Simulation summary

Compound	Symmetry	System	Method	Remark	Result
IrNi5	C2/m	-	PET-OMat-S (machine-learned potential)	without LO-TO splitting	ω_max(Γ) 269 cm-1
Ti3MoAl8	Cm	-	r2SCAN	-	⟨d⟩ from the Mo site to its 12 NNs 2.808 Å
Ni3C2	P4/mbm	under an applied pressure of 6 GPa	PET-OMat-S (machine-learned potential)	-	volume per atom 8.8 Å³/atom
Sn2Pt3S5Se5	P3m1	-	rev-vdW-DF2	-	volume per atom 21.5 Å³/atom
AsF3	Ama2	-	HSE06+D3	-	volume per atom 17.1 Å³/atom
NpAu2Si2	I4/mmm	-	PBEsol+SOC	-	electronic DOS in a window of about ±0.2 eV centered on the Fermi energy 1.450 states/eV per atom; maximum spin magnetic moment on a single atom 3.366 Bohr magnetons; largest single-atom μ_orb (magnitude) 3.480 Bohr magnetons
cubic antiperovskite Ca3GeO	-	(001) in-plane biaxial strain of +2%	PBEsol	-	total energy per atom referenced to zero strain 6.737 meV atom⁻¹; mean biaxial stress (tension positive) 2.685 GPa
Cd4Hg2SeTe5	Cm	under an applied pressure of 1 GPa	r2SCAN	-	volume per atom 33.5 Å³/atom
La4SbP2Se	P2/m	-	optB88-vdW	doubtful: it includes the strain energy of another functional's geometry	formation energy -1.72 eV atom⁻¹
HfFe2Pd9	P4/mmm	(110) in-plane biaxial strain of +1%	PBEsol	-	unit cell dimension a 3.884 Å; unit-cell parameter c 11.71 Å; ρ_calc 11.73 g cm⁻³; ⟨dNN⟩ 2.717 Å; shortest Fe nearest-neighbour distance 2.707 Å; distance from iron to the furthest atom in its first coordination sphere 2.771 Å
MgCu2ZnO4	Pmm2	-	PBEsol+DMFT	-	largest screened d-shell local moment in the paramagnetic phase 0.893 Bohr magnetons; instantaneous d-shell moment (maximum over sites) 0.964 Bohr magnetons
ZnGeSb2	R3m	-	rSCAN	-	electronic DOS in a window of about ±0.2 eV centered on the Fermi energy 0.185 states/eV per atom; mean Fermi velocity ⟨vF⟩ 5.025 10⁵ m/s